Relaxed structures from a DFT study of W on Ga's site near the interface of amorphous Al2O3 on amorphous InGaZnO4

They can include metastable forms and reference structures, such as a clean host or a free molecule. Learned potentials proposed many of the starting structures, and made any amorphous part.

A periodic cell (Al52Ga19In20O158WZn20, net moment 1 μB), relaxed in r2SCAN:
270
Lattice="11 0 0 0 11 0 0 0 25.6374" pbc="T T T"
O 7.684 9.488 0.125
O 0.379 10.004 0.23
W 8.02 3.91 0.393
In 2.8 4.074 0.398
O 9.271 5.183 0.364
Zn 6.871 0.165 0.619
Zn 3.541 0.643 0.625
O 5.868 7.306 0.689
O 6.044 3.065 1.034
In 3.717 7.581 1.046
O 1.52 7.795 1.114
In 9.481 9.169 1.084
In 0.11 6.236 1.209
O 4.104 5.436 1.301
Ga 6.025 5.529 1.309
O 3.417 9.888 1.49
O 3.064 2.326 1.581
Zn 10.959 2.988 1.556
O 0.193 1.089 1.682
O 8.768 3.032 1.796
Zn 1.558 9.704 1.83
O 5.84 0.284 2.293
O 0.642 4.542 2.326
O 9.683 7.463 2.545
Ga 5.918 2.097 2.556
O 8.84 10.555 2.575
O 4.365 7.801 3.072
Ga 10.411 0.33 3.152
O 6.465 5.76 3.151
Ga 2.917 2.117 3.398
Zn 8.461 6.102 3.409
In 4.361 9.961 3.405
O 0.464 9.755 3.469
O 1.148 6.775 3.648
O 4.688 2.724 3.827
Zn 8.888 2.89 3.796
O 7.207 2.035 3.869
O 2.916 0.396 3.992
Ga 1.317 4.922 4.018
Ga 10.827 8.007 3.982
Zn 5.04 4.745 4.11
Zn 2.95 7.18 4.26
In 7.509 10.928 4.311
O 1.705 3.049 4.365
O 9.332 4.627 4.363
O 10.141 1.496 4.543
In 6.024 7.456 4.485
O 6.047 9.503 4.53
O 3.222 5.239 4.561
Zn 1.696 10.249 5.013
O 3.035 8.886 5.142
O 7.941 6.971 5.198
Ga 5.738 2.404 5.537
O 6.215 4.2 5.618
Zn 0.167 2.9 5.676
O 8.882 10.126 5.68
O 10.709 8.087 5.77
O 0.841 4.908 5.895
O 6.671 0.936 6.058
In 8.311 4.99 6.131
O 5.023 6.813 6.206
In 2.798 4.054 6.359
O 4.119 2.313 6.541
O 0.933 10.748 6.734
In 9.858 0.548 6.814
Zn 0.323 6.519 6.791
In 8.775 8.28 6.761
In 3.873 8.32 6.993
Zn 2.737 0.916 7.118
O 9.685 2.679 7.058
O 1.488 2.541 7.18
O 4.18 10.409 7.382
Zn 5.638 5.396 7.451
O 9.469 6.271 7.485
O 1.8 7.645 7.622
O 7.02 8.819 7.845
In 6.374 10.838 7.777
O 7.401 4.465 7.926
Ga 0.862 9.257 7.864
O 3.97 4.494 8.036
O 8.418 0.416 8.394
Ga 4.359 2.715 8.538
O 10.152 8.941 8.494
In 8.041 2.567 8.57
O 6.019 1.895 8.651
In 0.238 3.104 8.79
O 3.282 1.197 9.114
Zn 8.557 5.534 9.118
O 4.185 8.329 9.114
O 10.884 1.088 9.341
O 5.892 6.117 9.327
Ga 3.851 10.22 9.283
O 1.935 9.757 9.354
Zn 2.244 7.593 9.613
O 9.456 3.838 9.68
In 6.297 8.153 9.69
Zn 1.571 0.548 10.01
O 1.685 3.899 10.025
O 5.627 10.439 9.953
Ga 9.988 7.936 10.078
O 8.31 7.106 10.25
In 9.339 0.183 10.394
O 4.523 3.391 10.401
Ga 4.672 5.259 10.37
O 0.474 6.934 10.395
Zn 5.972 1.415 10.585
O 7.915 1.716 10.677
O 3.171 6.366 10.79
Ga 2.855 2.974 11.197
O 9.765 9.367 11.278
O 2.122 1.359 11.634
In 1.211 5.329 11.61
In 9.16 3.013 11.713
O 3.39 9.324 11.804
Zn 7.482 6.336 11.973
Ga 4.21 7.481 11.978
O 5.902 8.434 11.976
O 5.404 5.896 12.051
O 5.132 1.228 12.283
O 10.975 3.655 12.278
Zn 5.048 10.31 12.262
O 8.093 4.615 12.441
O 10.068 1.004 12.491
O 2.807 4.168 12.571
Ga 0.877 1.213 12.951
Ga 9.801 8.902 13.067
O 8.3 7.75 13.236
Ga 2.283 9.103 13.285
Zn 4.338 4.84 13.426
O 0.541 8.252 13.398
O 3.226 7.333 13.499
O 0.59 5.589 13.647
Ga 5.925 2.002 13.699
O 7.789 2.172 13.75
Ga 6.683 8.438 13.775
O 1.479 10.721 13.861
O 5.866 3.807 14.038
O 6.263 10.194 14.042
Al 0.059 3.972 14.07
Al 7.726 4.056 14.068
O 0.828 2.38 14.33
O 9.505 9.964 14.53
Al 0.647 6.972 14.635
In 9.306 1.077 14.75
O 9.417 3.785 14.831
O 7.447 5.564 15.043
O 3.081 9.218 15.085
O 5.719 7.587 15.208
O 4.108 5.67 15.323
Al 3.624 7.49 15.303
O 5.329 1.431 15.391
O 10.194 7.237 15.579
Al 1.898 10.415 15.604
O 1.961 6.755 15.746
Al 6.19 10.907 15.655
O 3.046 3.357 15.779
Al 5.805 5.67 15.815
O 0.66 4.224 16.022
Al 2.442 5.016 16.043
Al 8.639 6.481 16.024
Al 9.804 8.98 15.995
Al 1.376 2.475 16.057
O 7.84 0.277 16.2
O 2.215 0.96 16.286
O 8.17 8.245 16.307
Al 4.575 2.739 16.396
O 0.428 9.657 16.36
O 10.504 1.849 16.486
Al 9.796 3.553 16.654
O 5.715 4.087 16.784
O 5.516 9.727 16.766
Al 6.501 8.198 16.897
O 8.059 2.786 17.191
O 8.934 5.134 17.168
O 6.661 6.368 17.346
O 3.954 7.635 17.253
Al 7.283 4.308 17.58
Al 7.888 1.131 17.748
O 2.697 10.128 17.684
O 2.513 5.173 17.816
Al 4.163 9.285 17.801
O 4.249 1.895 17.899
O 1.518 2.558 18.036
Al 2.598 1.009 18.122
Al 0.958 9.555 18.073
Al 2.716 6.846 18.283
O 10.298 3.496 18.494
O 1.36 7.915 18.535
O 6.469 0.497 18.607
Al 10.865 1.773 18.623
Al 1.155 4.282 18.622
O 10.186 9.067 18.591
O 6.775 8.483 18.665
O 0.844 0.192 18.812
O 9.3 0.806 18.752
O 0.116 5.721 18.874
Al 7.217 6.78 19.11
Al 9.467 5.026 19.221
O 7.499 4.667 19.298
O 8.943 6.798 19.348
Al 10.701 7.41 19.289
Al 5.071 1.441 19.42
O 4.553 9.286 19.574
Al 9.471 10.294 19.648
Al 6.382 9.919 19.744
O 3.308 0.812 19.861
O 3.457 6.718 19.891
O 5.924 6.327 20.234
O 1.892 4.234 20.305
O 0.438 1.915 20.442
O 5.954 2.72 20.375
O 7.979 10.162 20.487
Al 6.123 4.555 20.648
Al 0.973 0.188 20.698
Al 4.855 7.721 20.66
O 5.522 0.253 20.825
O 2.029 9.707 20.806
Al 3.729 10.374 20.929
O 9.804 4.701 20.99
Al 2.978 5.454 21.008
O 0.123 7.412 21.017
O 10.434 10.366 21.076
O 6.251 8.672 21.382
Al 1.331 2.992 21.455
O 4.407 4.536 21.558
Al 6.572 1.501 21.716
Al 1.675 8.146 21.753
Al 0.163 5.73 21.872
O 3.671 8.289 21.94
O 8.235 2.132 22.061
Al 8.738 3.892 22.122
O 7.203 4.802 22.094
O 1.938 6.31 22.133
Al 7.615 9.528 22.097
O 2.754 2.384 22.37
O 1.021 0.43 22.509
O 0.653 4.032 22.657
Al 4.182 3.295 22.799
O 3.84 10.867 22.758
O 6.966 0 22.937
Al 10.62 10.21 22.85
O 5.611 2.267 23.014
O 9.089 8.995 22.965
Al 2.477 0.861 23.272
O 0.796 8.844 23.274
O 10.205 5.964 23.352
Al 6.622 5.702 23.517
O 5.09 6.431 23.534
Al 4.201 7.896 23.563
Al 5.353 10.771 23.681
Al 8.785 1.736 23.771
O 9.274 3.518 23.808
Al 9.412 7.432 23.82
O 9.994 0.475 24.113
O 7.675 7.041 24.137
O 5.446 9.07 24.184
Al 10.946 4.206 24.265
O 4.11 3.41 24.567
O 6.719 4.307 24.634
O 2.912 8.068 24.725
Al 5.748 2.57 24.866
O 2.105 0.79 24.952
Al 1.132 8.465 25.014
O 7.615 1.93 25.132
Al 6.689 8.201 25.104
O 5.222 0.769 25.157
O 0.181 2.679 25.285
O 1.136 5.13 25.303
O 10.326 7.747 25.327
Al 0.365 0.861 25.442

A periodic cell (Al52Ga19In20O158WZn20, charge +2, net moment 1 μB), relaxed in r2SCAN:
270
Lattice="11 0 0 0 11 0 0 0 25.6374" pbc="T T T"
O 7.689 9.462 0.085
O 0.265 9.825 0.191
W 8.123 3.735 0.484
In 2.938 4.019 0.506
Zn 3.604 0.558 0.627
Zn 6.75 0.009 0.677
O 5.742 7.5 0.75
In 0.085 6.041 1.04
O 6.17 3.09 1.084
In 3.586 7.635 1.097
O 1.421 7.675 1.074
In 9.433 8.982 1.078
O 7.737 5.432 1.265
O 4.071 5.498 1.372
Ga 5.889 5.824 1.51
O 3.32 9.82 1.532
O 3.098 2.241 1.618
O 0.354 0.82 1.728
Zn 0.171 2.735 1.659
O 9.049 2.825 1.748
Zn 1.458 9.692 1.804
O 5.564 0.303 2.158
O 0.756 4.43 2.231
O 9.718 7.328 2.471
Ga 5.884 2.057 2.556
O 8.835 10.387 2.612
O 4.339 7.779 3.125
Ga 10.399 0.187 3.167
Zn 8.374 5.965 3.23
O 6.294 5.771 3.317
Ga 2.93 2.008 3.443
In 4.337 9.917 3.431
O 0.454 9.616 3.494
O 1.174 6.659 3.656
O 7.234 1.876 3.781
Zn 8.88 2.809 3.756
O 4.69 2.652 3.871
Ga 10.823 7.853 3.938
Ga 1.305 4.818 3.999
O 2.907 0.313 4.09
O 1.658 2.944 4.328
O 9.249 4.569 4.29
Zn 4.992 4.686 4.251
Zn 2.951 7.099 4.31
O 10.114 1.425 4.469
O 6.11 9.528 4.453
In 7.645 10.895 4.453
O 3.176 5.148 4.627
In 6.039 7.489 4.566
Zn 1.659 10.095 5.027
O 7.983 6.963 5.14
O 3.051 8.795 5.213
Ga 5.702 2.317 5.582
O 6.235 4.088 5.645
Zn 0.14 2.71 5.668
O 10.73 7.993 5.732
O 8.976 10.123 5.842
O 0.769 4.776 5.875
O 6.7 0.905 6.107
In 8.288 4.995 6.071
O 5.048 6.741 6.234
In 2.73 3.961 6.388
O 4.085 2.229 6.55
Zn 0.332 6.427 6.748
In 8.812 8.213 6.76
O 0.994 10.639 6.775
In 3.895 8.235 7.049
Zn 2.764 0.799 7.12
O 9.699 2.529 7.107
In 9.951 0.401 7.151
O 1.465 2.428 7.187
O 4.213 10.322 7.428
Zn 5.644 5.313 7.486
O 9.477 6.222 7.457
O 1.818 7.524 7.639
O 7.022 8.749 7.817
In 6.374 10.783 7.82
O 7.441 4.448 7.896
Ga 0.913 9.137 7.882
O 3.953 4.43 8.006
O 8.354 0.348 8.537
Ga 4.333 2.663 8.546
O 10.18 8.912 8.487
O 6.006 1.875 8.65
In 8.024 2.543 8.569
In 0.228 3.055 8.788
O 3.288 1.126 9.114
Zn 8.58 5.52 9.105
O 4.211 8.255 9.154
O 10.852 0.983 9.279
O 5.91 6.051 9.346
Ga 3.869 10.144 9.347
O 1.953 9.678 9.373
Zn 2.251 7.519 9.635
O 9.464 3.816 9.671
In 6.329 8.097 9.683
Zn 1.567 0.489 9.966
O 1.652 3.913 10.001
O 5.66 10.392 9.966
Ga 9.991 7.961 10.118
O 8.324 7.099 10.24
O 4.499 3.369 10.397
Ga 4.692 5.23 10.419
O 0.464 6.938 10.411
In 9.301 0.216 10.513
Zn 5.96 1.411 10.581
O 7.889 1.777 10.702
O 3.178 6.329 10.821
Ga 2.823 2.994 11.175
O 9.746 9.372 11.327
O 2.062 1.387 11.556
In 1.198 5.341 11.629
In 9.144 3.068 11.725
O 3.449 9.324 11.761
Zn 7.493 6.386 12.001
Ga 4.241 7.468 11.987
O 5.956 8.394 11.989
O 5.403 5.879 12.08
O 5.141 1.213 12.277
O 10.979 3.662 12.294
Zn 5.107 10.292 12.271
O 10.057 1.02 12.452
O 8.099 4.667 12.457
O 2.78 4.154 12.579
Ga 0.861 1.266 12.903
Ga 9.826 8.943 13.144
Ga 2.314 9.12 13.238
O 8.344 7.763 13.291
O 0.57 8.293 13.405
Zn 4.312 4.823 13.451
O 3.226 7.367 13.493
Ga 5.95 2.011 13.67
O 7.815 2.204 13.739
O 0.557 5.64 13.654
Ga 6.723 8.455 13.806
O 1.539 10.773 13.755
O 5.867 3.811 14.028
O 6.303 10.215 14.032
Al 0.06 4.008 14.087
Al 7.719 4.088 14.076
O 0.759 2.361 14.339
O 9.543 10.007 14.613
Al 0.662 7.023 14.655
In 9.326 1.111 14.767
O 9.413 3.823 14.84
O 7.447 5.606 15.043
O 3.124 9.279 15.051
O 5.713 7.624 15.211
O 4.107 5.713 15.318
Al 3.633 7.542 15.3
O 5.335 1.455 15.361
Al 1.944 10.508 15.478
O 10.241 7.314 15.644
Al 6.203 10.942 15.641
O 3.055 3.398 15.746
Al 5.803 5.736 15.808
O 1.98 6.794 15.765
Al 1.389 2.513 16.044
O 0.678 4.256 15.982
Al 8.666 6.55 15.97
Al 2.455 5.051 16.056
O 7.838 0.35 16.199
Al 9.85 9.055 16.154
O 2.253 1.008 16.259
Al 4.604 2.794 16.34
O 8.163 8.285 16.285
O 0.542 9.736 16.278
O 10.515 1.888 16.519
Al 9.802 3.597 16.64
O 5.725 4.143 16.748
O 5.542 9.771 16.764
Al 6.509 8.238 16.896
O 8.952 5.208 17.148
O 8.065 2.872 17.215
O 3.957 7.691 17.277
O 6.639 6.412 17.352
Al 7.27 4.402 17.561
Al 7.885 1.208 17.735
O 2.798 10.25 17.747
O 2.524 5.189 17.843
Al 4.211 9.334 17.825
O 4.303 1.99 17.869
O 1.549 2.598 18.034
Al 1.073 9.671 17.964
Al 2.672 1.105 18.094
Al 2.699 6.885 18.272
O 10.134 9.155 18.302
O 10.345 3.57 18.444
O 1.379 8.029 18.453
O 6.477 0.563 18.609
Al 10.869 1.813 18.574
O 9.29 0.867 18.74
Al 1.155 4.305 18.66
O 6.74 8.53 18.673
O 0.842 0.225 18.794
O 0.168 5.825 18.8
Al 9.489 5.131 19.059
Al 7.215 6.828 19.101
Al 10.714 7.527 19.092
O 7.509 4.813 19.272
O 8.97 6.91 19.26
Al 5.127 1.56 19.395
Al 9.49 10.313 19.538
O 4.565 9.381 19.625
Al 6.39 9.997 19.74
O 3.381 0.974 19.859
O 3.383 6.742 19.92
O 6.031 2.864 20.338
O 5.923 6.418 20.277
O 0.372 1.916 20.415
O 1.736 4.224 20.431
O 8.019 10.139 20.431
Al 0.956 0.213 20.661
Al 6.2 4.673 20.686
Al 4.814 7.777 20.683
O 9.911 4.764 20.767
O 0.141 7.658 20.826
O 2.112 9.798 20.808
O 5.63 0.399 20.867
Al 3.761 10.556 20.885
Al 2.892 5.45 21.035
O 10.451 10.32 20.983
O 6.191 8.785 21.427
Al 1.023 3.007 21.578
O 4.357 4.574 21.613
Al 10.966 6.042 21.558
Al 6.633 1.763 21.666
Al 1.72 8.204 21.694
O 3.609 8.157 21.997
Al 7.647 9.523 22.035
O 7.316 4.868 22.115
O 1.701 6.259 22.083
Al 9.051 4.157 22.175
O 8.304 2.359 22.292
O 0.986 0.434 22.477
O 2.51 2.569 22.597
O 3.841 10.986 22.698
O 10.804 3.562 22.815
Al 10.633 10.129 22.764
Al 4.105 3.329 22.855
O 9.8 5.949 22.904
O 9.08 8.938 22.886
O 7.157 0.073 22.979
O 5.569 2.277 22.983
O 0.804 8.801 23.216
Al 2.416 0.877 23.29
Al 6.654 5.652 23.592
Al 4.203 7.893 23.613
Al 5.384 10.871 23.586
Al 8.497 1.191 23.675
O 5.141 6.451 23.679
Al 9.301 7.376 23.744
O 9.958 0.287 24.056
O 5.436 9.156 24.122
O 7.632 7.037 24.22
Al 0.085 3.902 24.524
O 4.199 3.422 24.624
O 6.846 4.241 24.653
O 2.885 8.058 24.736
Al 5.84 2.612 24.863
O 2.108 0.581 24.963
Al 1.089 8.361 24.962
O 5.279 0.797 25.11
O 7.702 1.89 25.089
Al 6.612 8.216 25.077
O 1.349 4.939 25.178
O 10.322 7.548 25.192
Al 0.351 0.628 25.432
O 0.175 2.389 25.351
O 9.7 4.628 25.431

A periodic cell (Al52Ga19In20O158WZn20, charge +1), relaxed in r2SCAN:
270
Lattice="11 0 0 0 11 0 0 0 25.6374" pbc="T T T"
O 9.702 5.083 0.002
W 8.8 3.494 0.078
O 0.323 9.919 0.141
O 10.186 2.337 0.205
O 7.574 9.299 0.159
In 2.738 3.929 0.501
O 5.824 7.089 0.637
Zn 3.436 0.626 0.697
Zn 6.466 10.609 0.877
In 3.681 7.524 1.038
O 5.694 3.146 1.145
Ga 5.79 5.22 1.122
O 1.49 7.738 1.075
In 9.424 8.942 1.066
In 0.243 6.068 1.196
O 3.919 5.394 1.336
O 3.355 9.84 1.507
O 0.378 0.756 1.771
O 2.895 2.204 1.757
O 8.372 3.641 1.781
Zn 1.477 9.707 1.794
O 0.928 4.36 2.228
O 5.546 0.276 2.337
Ga 5.993 2.053 2.539
Zn 0.662 2.489 2.488
O 9.735 7.232 2.456
O 8.819 10.301 2.585
O 6.491 5.54 2.888
O 4.398 7.734 3.046
Ga 10.342 0.1 3.201
Zn 8.44 5.897 3.261
O 0.46 9.583 3.49
In 4.294 9.861 3.498
O 7.454 1.761 3.562
Ga 3.12 1.989 3.599
O 1.226 6.656 3.567
Zn 8.893 2.923 3.652
O 4.837 2.632 3.916
Ga 10.838 7.811 3.916
Ga 1.445 4.842 3.995
O 10.348 1.671 4.139
Zn 5.135 4.684 4.071
O 2.959 0.313 4.24
O 1.716 2.933 4.291
O 9.444 4.579 4.331
Zn 3.019 7.064 4.265
In 6.091 7.358 4.355
In 7.56 10.835 4.399
O 6.088 9.417 4.497
O 3.307 5.122 4.585
Zn 1.632 10.056 5.039
O 7.996 6.903 5.058
O 3.056 8.765 5.144
O 6.348 4.136 5.536
Ga 5.724 2.405 5.666
Zn 0.171 2.804 5.676
O 10.739 7.985 5.699
O 9.062 10.199 5.711
O 0.89 4.851 5.854
O 6.697 0.938 6.031
In 8.382 4.967 6.076
O 5.107 6.746 6.137
In 2.806 4.107 6.477
O 4.104 2.342 6.582
In 8.816 8.252 6.676
Zn 0.355 6.462 6.774
O 1.031 10.677 6.775
In 3.989 8.265 6.971
Zn 2.773 0.863 7.073
O 9.716 2.552 7.055
In 9.979 0.412 7.154
O 1.509 2.522 7.177
O 9.491 6.26 7.447
O 4.229 10.365 7.372
Zn 5.715 5.409 7.454
O 1.867 7.56 7.603
O 7.053 8.794 7.77
In 6.384 10.821 7.774
O 7.445 4.454 7.876
Ga 0.958 9.17 7.882
O 4.046 4.508 8.101
O 10.206 8.94 8.44
O 8.363 0.374 8.505
O 6.019 1.892 8.625
In 8.045 2.562 8.557
Ga 4.349 2.692 8.589
In 0.253 3.083 8.785
O 3.292 1.153 9.092
Zn 8.569 5.548 9.085
O 4.246 8.283 9.096
O 10.867 1.018 9.284
O 5.971 6.097 9.337
Ga 3.881 10.172 9.284
O 1.982 9.703 9.377
Zn 2.289 7.527 9.588
O 9.478 3.845 9.655
In 6.364 8.151 9.658
O 5.656 10.422 9.947
Zn 1.586 0.516 9.97
O 1.695 3.906 10.015
Ga 10.017 7.963 10.056
O 8.345 7.121 10.234
Ga 4.703 5.25 10.341
O 4.524 3.373 10.437
O 0.491 6.937 10.368
In 9.305 0.227 10.493
Zn 5.973 1.411 10.577
O 7.891 1.795 10.685
O 3.197 6.339 10.788
Ga 2.845 2.994 11.219
O 9.769 9.373 11.274
O 2.086 1.377 11.59
In 1.198 5.337 11.599
In 9.148 3.086 11.697
O 3.426 9.329 11.773
O 5.414 5.893 12.04
Zn 7.487 6.379 11.963
Ga 4.239 7.482 11.959
O 5.934 8.43 11.991
O 5.134 1.221 12.28
O -0.001 3.616 12.28
Zn 5.08 10.305 12.256
O 10.035 1.018 12.448
O 8.109 4.671 12.47
O 2.767 4.168 12.612
Ga 0.84 1.247 12.901
Ga 9.799 8.933 13.069
Ga 2.294 9.123 13.238
O 8.315 7.765 13.27
Zn 4.331 4.861 13.408
O 0.544 8.289 13.377
O 3.237 7.36 13.476
O 0.492 5.623 13.601
Ga 5.922 2.016 13.685
O 7.784 2.198 13.756
Ga 6.692 8.455 13.791
O 1.476 10.749 13.789
O 5.852 3.823 14.032
Al 0.037 3.986 14.071
Al 7.706 4.08 14.077
O 6.282 10.213 14.057
O 0.696 2.32 14.357
O 9.497 10.013 14.532
Al 0.623 7 14.595
In 9.318 1.131 14.761
O 9.392 3.806 14.846
O 7.431 5.578 15.079
O 3.062 9.256 15.062
O 5.712 7.612 15.225
O 4.084 5.7 15.322
Al 3.603 7.527 15.281
O 5.324 1.456 15.384
Al 1.863 10.457 15.524
O 10.197 7.289 15.578
O 1.941 6.78 15.694
Al 6.199 10.942 15.657
O 3.022 3.379 15.767
Al 5.776 5.711 15.817
O 0.649 4.252 15.939
Al 2.408 5.044 16.012
Al 8.647 6.524 15.998
Al 9.793 9.029 16.002
Al 1.358 2.496 16.054
O 7.837 0.343 16.229
O 2.189 0.968 16.273
O 8.16 8.273 16.316
O 0.425 9.71 16.336
Al 4.562 2.767 16.372
O 10.49 1.905 16.56
Al 9.788 3.615 16.653
O 5.689 4.121 16.782
O 5.528 9.772 16.787
Al 6.492 8.228 16.91
O 8.057 2.873 17.236
O 8.958 5.208 17.183
O 3.923 7.695 17.233
O 6.624 6.393 17.374
Al 7.252 4.395 17.577
O 2.693 10.163 17.741
Al 7.87 1.21 17.769
O 2.386 5.245 17.788
Al 4.165 9.335 17.809
O 4.228 1.914 17.873
O 1.527 2.594 18.013
Al 0.949 9.608 18.045
Al 2.581 1.034 18.109
Al 2.698 6.898 18.256
O 10.362 3.62 18.476
O 1.285 7.915 18.465
Al 10.86 1.833 18.578
O 10.157 9.157 18.553
O 6.455 0.573 18.658
Al 1.204 4.274 18.721
O 6.754 8.511 18.693
O 0.827 0.246 18.801
O 9.277 0.909 18.787
Al 7.217 6.806 19.117
Al 9.434 5.045 19.248
O 7.453 4.749 19.305
O 8.972 6.83 19.261
Al 10.671 7.516 19.29
Al 5.023 1.509 19.407
O 0.218 5.71 19.419
O 4.559 9.375 19.595
Al 9.47 10.38 19.642
O 3.543 6.744 19.81
Al 6.375 9.983 19.758
O 3.302 0.886 19.885
O 2.151 4.128 20.253
O 5.993 6.418 20.349
O 0.471 2.002 20.42
O 5.866 2.83 20.37
O 7.981 10.197 20.489
Al 0.983 0.271 20.684
Al 6.109 4.652 20.729
Al 4.863 7.794 20.654
O 2.041 9.779 20.802
O 5.516 0.337 20.899
Al 3.026 5.495 20.949
O 9.592 4.692 20.986
O 0.023 7.686 20.995
Al 3.721 10.456 20.969
O 10.433 10.479 21.061
Al 1.402 3.044 21.446
O 6.211 8.784 21.42
Al 0.107 5.837 21.492
Al 6.443 1.683 21.661
O 4.426 4.651 21.67
Al 1.64 8.222 21.715
O 1.87 6.396 21.888
O 3.671 8.293 21.943
O 8.156 2.056 22.046
Al 8.689 3.78 22.128
Al 7.626 9.54 22.082
O 7.132 4.673 22.243
O 1.031 0.487 22.507
O 2.751 2.474 22.486
O 0.637 4.195 22.461
Al 10.662 10.229 22.811
O 3.803 10.94 22.844
Al 4.185 3.388 22.894
O 9.104 9.057 22.916
O 5.602 2.307 23.09
O 10.296 6.173 23.095
O 7.054 10.989 23.099
O 0.826 8.889 23.253
Al 2.421 0.954 23.359
Al 8.393 1.166 23.619
Al 4.198 7.897 23.563
O 9.389 3.638 23.725
Al 6.712 5.631 23.686
O 5.244 6.523 23.652
Al 9.437 7.516 23.733
Al 5.332 10.812 23.747
Al 10.887 4.731 23.973
O 9.92 0.402 24.067
O 7.758 7.037 24.092
O 5.396 9.103 24.233
O 4.178 3.516 24.65
O 2.885 7.998 24.696
O 1.892 1.082 25.026
O 7.617 2.034 24.984
Al 5.773 2.621 25.019
Al 6.588 8.022 25.031
Al 1.106 8.414 24.981
O 6.894 4.51 25.1
O 5.212 0.78 25.245
O 1.193 4.929 25.17
O 10.348 7.678 25.245
Al 0.167 0.729 25.547
